| formula | symmetry | functional | remark | result | observed |
|---|---|---|---|---|---|
| chalcopyrite ZnSnP₂ | - | PBE0 | - | lattice constant a 5.663 Å; lattice constant c 11.328 Å | a = 5.651, c = 11.302 Å (chalcopyrite, ordered, X-ray diffraction) |
| ZrS₃ | #11 | GGA-PBE | the highest of several in any direction | LO phonon at Γ 520 cm⁻¹ | - |
| chalcopyrite CuAlS₂ | - | GGA-PBE | - | elastic constant C33 113 GPa; elastic constant C44 48.6 GPa; elastic constant C66 47.9 GPa | - |
| LaAl | #63 | SCAN | - | energy of formation -0.46 eV per atom | - |